First-principles data

Within rev-vdW-DF2, the band of the rock of CH3 bonded to C (2 modes per cell) at the reacting site after the step O-H* + SiMe3(NEt2) → O-SiMe2(NEt2)* + CH4 on OH-terminated amorphous SiO2 (4.1 OH nm⁻²) (1.5 nm² cell) (remark: such values missed their lab check in r2SCAN+rVV10; one small patch, and a learned potential made the glass; the product may have lower forms) is found to have a mean harmonic wavenumber weighted by IR intensity of 1074 cm⁻¹.